Calculations on Co3InN (Pm-3m) with r²SCAN yield a cell volume per atom of 11 Å³ per atom. With r2SCAN+D4, we obtain for BiSbTe3 (R3m) a ρ_calc of 6.91 g/cm3 and a formation energy ΔEcp relative to the most competing phases of 2 meV atom⁻¹.